compound	space group	case	theory	remark	result	lab value
tetragonal Sc2Pd2Pb	P4/mbm	biaxial ε∥ = +3%, (110) plane	DFT-r2SCAN	-	DOS near EF (about ±0.2 eV) 0.559 states/eV per atom; average in-plane normal stress (+ tensile, − compressive) 3.712 GPa	-
monoclinic AuCu2Sn4	C2/m	-	DFT-PBEsol	-	V/N 20.6 Å^3/atom	-
monoclinic CaCuAuGeS4	C2	-	DFT-PBEsol	-	V/N 20.3 Å^3/atom	-
magnesium aluminum oxide spinel	-	biaxial ε∥ = -1.5%, (110) plane	TASK	-	average electron effective mass 0.43 m₀	-
cubic ZrAuCuIn	F-43m	-	DFT-r2SCAN	doubtful	mean magnitude of the group velocity on the Fermi surface 6.523 10⁵ m/s	-
tetragonal Ba2Cu2BiSb	P-4m2	-	DFT-PBEsol	-	ΔHf -0.43 eV/atom	-
Hf2SSeTe2	Pmm2	-	DFT-r2SCAN	-	R(589 nm) 33.88 %; extinction coefficient κ (λ = 589 nm) 1.130; index of refraction at 193 nm 1.806; extinction coefficient κ (λ = 193 nm) 1.556	-
tetragonal MgSc2Ir	P4/mmm	biaxial ε∥ = -0.5%, (110) plane	DFT-PBEsol	-	V/N 19.8 Å^3/atom	-
monoclinic C22H12S2	P2_1	-	PBEsol+D3(BJ)	-	hole conductivity effective mass (directional harmonic mean) 2.035 m₀	-
tetragonal magnesium hafnate (MgHfO3)	P4mm	-	MACE-MPA-0 (machine-learned potential)	doubtful: it relaxed to a cell whose proportions differ from the given one's by over 8%	elastic modulus C11 153.5 GPa; elastic modulus C12 30.92 GPa; elastic modulus C13 43.96 GPa; elastic modulus C33 76.16 GPa; elastic modulus C44 -53.17 GPa	-
americium(III) oxybromide (AmOBr)	-	2D slab, biaxially strained in plane by +2.25%	DFT-PBEsol	-	largest local spin magnetic moment μ_spin 5.330 μ_B; elastic strain energy 7.131 meV atom⁻¹; average in-plane stress (tensile positive) 1.984 N/m	-
AuAl	P21/m	+1.5% uniaxial strain along [001]	DFT-r2SCAN	-	V/N 17.2 Å^3/atom	-
rhombohedral SrPd4O8	R-3m	biaxial ε∥ = -3%, (0001) plane	PET-MAD-S 1.6 (machine-learned potential)	-	V/N 14.1 Å^3/atom	-
monoclinic Ba2Ca2Zn2AsPBi2	Cm	-	PET-OMat-S+D3(BJ) (machine-learned potential)	-	V/N 28.7 Å^3/atom	-
orthorhombic Fe3Co	Immm	biaxial ε∥ = +4.5%, (010) plane	BEEF-vdW	-	DOS near EF (about ±0.2 eV) 0.511 states/eV per atom; mean magnitude of the group velocity on the Fermi surface 4.352 10⁵ m/s; electron spin polarization in an energy window around EF -35.61 %; largest local spin magnetic moment μ_spin 2.740 μ_B	-
CaLaCo4Ge4	P4/mmm	-	DFT-PBEsol	-	minimum optical phonon frequency ω_min at the Γ point (imaginary modes negative) 90.65 cm-1	-
Mg8Pt4Pd2ZnIn	P2/m	-	BEEF-vdW	-	DOS near EF (about ±0.4 eV) 0.326 states/eV per atom	-
InScN2	P3m1	-	N12	doubtful	hole conductivity effective mass (directional harmonic mean) 0.273 m₀	-
orthorhombic TaW2Al6	C222	-	EAM (force field)	-	V/N 16.8 Å^3/atom	-
monoclinic Zn4HgS2Te3	Cm	-	DFT-PBEsol	-	computed Eg (direct) 0.583 eV	-
rhombohedral AgCu5	R32	-	DFT-PBEsol	-	minimum optical phonon frequency ω_min at the Γ point (imaginary modes negative) 92.18 cm-1	-
rhombohedral Mg2AgO6I	R3	-	RPA@r²SCAN	-	ΔHf -1.40 eV/atom	-
rhombohedral Pd2Fe2Co3	R3m	-	PBEsol+DMFT	-	largest long-lived d-shell local moment in the paramagnetic state 2.377 μ_B; highest instantaneous on-site magnetic moment of the d electrons 2.679 μ_B	-
monoclinic HgPbZn8Se6Te4	C2	-	DFT-r2SCAN	-	average electron effective mass 0.19 m₀	-
orthorhombic IrPtRh4Ni2Al8	Imm2	-4.5% strain along the [001] axis, no transverse cell relaxation	BLYP	-	DOS near EF (about ±0.4 eV) 0.457 states/eV per atom	-
cristobalite-type germanium oxide	P4_12_12	-1.6% strain applied along the [110] axis	DFT-PBEsol	doubtful	hole conductivity effective mass (directional harmonic mean) 2.701 m₀	-
C15 TaV2	Fd-3m	-	SCAN	-	computed band gap 0.00 eV	band gap 0 eV (C-15, a metal, no gap)
tetragonal Hf4PtPd	P4/mmm	-	DFT-PBEsol	-	computed band gap 0.00 eV	-
trigonal MgHg2Zn3Te6	P3m1	biaxial ε∥ = -2.4%, (10-10) plane	DFT-r2SCAN	-	computed band gap 0.73 eV	-
monoclinic Zr8Ir5RhPd2	Cm	-	DFT-HSE06	doubtful: it includes the strain energy of another functional's geometry	ΔHf -0.99 eV/atom	-
orthorhombic Nb12InAl3	Pmmm	+0.75% strain applied along the [010] axis	SevenNet-l3i5 (machine-learned potential)	-	V/N 18.1 Å^3/atom	-
trigonal InAl5As4P2	P3m1	-	DFT-HSE06	-	strong optical absorption onset E_onset at 10 μm⁻¹ 3.530 eV; R(589 nm) 24.89 %; index of refraction at 589 nm 2.991; extinction coefficient κ (λ = 589 nm) 0.000; index of refraction at 193 nm 1.982; extinction coefficient κ (λ = 193 nm) 2.894	-